Computed values

At the r2SCAN level, hexagonal Co3W (21-30) in P-6m2 shows a γ_surf of 2.22 J m⁻².

At the r2SCAN+D4 level, rhombohedral Sb2As2Se3 (0001) in R-3m shows a γ_surf of 0.17 J m⁻².

At the r2SCAN+rVV10 level, tetragonal Co5Mo4LiGe5 (121) in I-4 (treated as non-magnetic) (remark: may be polar) shows a γ_surf of 2.50 J m⁻².

At the r2SCAN level, rhombohedral Cr8Zn2CuGdS16 (10-14) in R3m (remark: may be polar) shows a γ_surf of 0.67 J m⁻².

At the r2SCAN level, orthorhombic Mg4CN4 (001) in Pnma shows a γ_surf of 1.09 J m⁻².

At the r2SCAN level, the (100) surface of KSb in P21/c shows a γ_surf of 0.15 J m⁻².

According to r2SCAN, cubic Pd12TiY3 (110) in Im-3m has a γ_surf of 1.70 J m⁻².

According to PBEsol, hexagonal Ti2BS (10-11) in P63/mmc has a γ_surf of 2.15 J m⁻².

According to r2SCAN, the (10-11) surface of NaCdP in P63/mmc has a γ_surf of 0.51 J m⁻².

At the r2SCAN level, cubic Sn2Mn3Ti3 (210) in Pn-3m shows a γ_surf of 1.49 J m⁻².

According to r2SCAN+rVV10, rhombohedral Fe8NbZr2Sc (11-20) in R3m has a γ_surf of 2.75 J m⁻².

At the r2SCAN level, monoclinic Al2CaO4 (100) in P21/c shows a γ_surf of 1.35 J m⁻².